Calculated properties

SiCCl3F3 [C2/m]
functional: HSE
magnetization M: 0.00 μB per atom

Ba4Pd [P2/m]
functional: r²SCAN
remark: the magnetic order is undecided
maximum local magnetic moment: 0.02 μ_B
net magnetization: 0.02 T
absolute DOS spin polarization at E_F: 2 %

Sc2O2Te [I4/mmm]
functional: r²SCAN
magnetization M: 0.00 μB per atom

Ti4V2Ge5 [Ibam]
functional: r²SCAN
cell volume per atom: 15.1 Å3/atom

Ni5(PO4)4 [P-1]
functional: r²SCAN
enthalpy of formation: -1.82 eV per atom

Ni16Sn15GeO48 [R3]
functional: r2SCAN+U
magnetization M: 0.00 μB per atom

Ni2Ga [P63/mmc], (10-12) surface, spin-unpolarized
functional: r²SCAN
WF: 4.79 eV

BaPtBi [P-6m2], (10-11) surface
functional: r2SCAN+rVV10
surface energy γ: 0.71 J/m2